- thallous hexafluorophosphate (TlPF6) [R-3m, #166], +1.6% (0001) biaxial strain, out-of-plane dimension fixed: DD-r2SCANH calculated smallest valence-to-conduction band gap at the same k-point 9.926 eV
- Mg2Pd3Sn [P-3m1, #164]: hybrid DFT (HSE06) electronic density of states near the Fermi level (within about 0.2 eV) 0.307 states/eV per atom
- W2TiC2Si [Cm, #8]: r2SCAN+D3(BJ) electronic density of states near the Fermi level (within about 0.2 eV) 0.285 states/eV per atom
- CuAl7 [P4/mmm, #123]: AM05 (remark: doubtful) electronic density of states near the Fermi level (within about 0.2 eV) 0.358 states/eV per atom
- stannic sulfide (SnS2) [R-3m, #166]: HSE06+D3(BJ) calculated smallest valence-to-conduction band gap at the same k-point 2.275 eV [expt.: SnS2 (CdI2 type, P-3m1): smallest direct gap = 2.88 eV (single crystal, forbidden direct transitions, optical absorption)]
- NbTiMo2 [F-43m, #216]: DFT (PBEsol) electronic density of states near the Fermi level (within about 0.2 eV) 1.044 states/eV per atom, avg. Fermi velocity v_F 5.333 10⁵ m/s, Hill-averaged shear modulus G_H 59.12 GPa, Young's modulus E in the Hill approximation 162.1 GPa, elastic stiffness coefficient c11 326.6 GPa, elastic stiffness coefficient c12 151.5 GPa
- Hf2SnPtSe8 [P3m1, #156]: rVV10 elastic stiffness coefficient c44 10.65 GPa, VRH Poisson's ratio 0.265
- AuNiS2 [R-3m, #166]: DFT (r2SCAN) volume per atom 17.3 Å³/atom
- LiSnGaF6 [P312, #149]: RPA@r2SCAN formation energy per atom -2.71 eV/atom
- MgY3C [Pm-3m]: DFT (PBEsol) K_0 69 GPa
- Cs2Zn2SnTe4 [C2/m, #12]: r2SCAN+SOC harmonic average of the effective mass of holes over crystal directions 0.816 m_e
- LiRuF6 [R-3, #148]: DFT (PBEsol) calculated band gap 1.06 eV
- Sr4MnPdO6 [C2/m, #12]: DFT (PBEsol) electronic density of states near the Fermi level (within about 0.4 eV) 0.149 states/eV per atom, near-E_F spin polarization -18.55 %, Hill-averaged shear modulus G_H 61.88 GPa, Young's modulus E in the Hill approximation 155.7 GPa, highest Γ-point phonon frequency of the simulation cell 624.2 cm⁻¹, maximum local spin moment 2.841 μ_B
- Zn4LaCd [P4/mmm]: hybrid DFT (HSE06) electronic density of states near the Fermi level (within about 0.2 eV) 0.337 states/eV per atom
- Ta2WCB2 [Amm2, #38]: PET-MAD-S 1.6 (machine-learned potential) (remark: doubtful: it relaxed to a cell whose proportions differ from the given one's by over 8%) K_0 224 GPa
- GaAlNAs [P2221, #17], +2% (010) biaxial strain, out-of-plane dimension fixed: OFR2 (remark: doubtful: the average over energy may be far from the value at the Fermi level itself, and can even change the other way) electronic density of states near the Fermi level (within about 0.2 eV) 0.167 states/eV per atom